Calculated properties

compound	case	method	remark	result
Mo(N(CH3)2)2 adsorbed on Si-terminated tetragonal MoSi2(112)	-	rev-vdW-DF2	-	sum of net atomic Bader charges over the adsorbate -1.07 e; Δφ on adsorption at 1.24 nm² per adsorbate -0.95 eV; largest harmonic frequency of the adsorbed species 3018 cm-1
H2 adsorbed on Ru(0001) precovered with 1.3 dmpd per nm²	1.59 nm² cell, dmpd: 2,4-dimethylpentadienyl	rev-vdW-DF2	-	sum of net atomic Bader charges over the adsorbate -0.10 e; ΔΦ_ads -0.06 eV; largest harmonic frequency of the adsorbed species 2060 cm-1
GaMe3 adsorbed on bare α-MoO3(010)	coverage 0.77 per nm², intact	r2SCAN+rVV10	the gap nearly closes, so it's sensitive to the cell and method; at best metastable, as a reacted form is lower in r2SCAN+rVV10	adsorbate charge state from Bader charge analysis (net charge, electron gain negative) 0.16 e; vacuum-level change caused by the adsorbate -0.13 eV
(CH3)3CNH* on Mo(110)	-	rev-vdW-DF2	-	sum of net atomic Bader charges over the adsorbate -0.55 e; Δφ on adsorption at 1.12 nm² per adsorbate -0.74 eV; largest harmonic frequency of the adsorbed species 3239 cm-1